Calculated properties

non-crystalline InGaZnO$_{4}$ formed by cooling at 3 kelvin per picosecond, H atom (of a hydroxyl; nearest O at 0.969 and 2.21 Å; its O has Zn at 2.02 Å (which has 4 O), In at 2.15 Å (6 O), In at 2.46 Å (6 O)) at interstitial H (charge +1; as a hydroxyl; nearest metals Zn at 2.4 Å, In at 2.6 Å, In at 2.7 Å, In at 2.8 Å and In at 2.8 Å) by r2SCAN (remark: such values missed their lab check, which had only other elements; a learned potential made the glass) → nuclear quadrupole coupling constant C_Q of ²H 0.289 MHz, EFG tensor asymmetry 0.04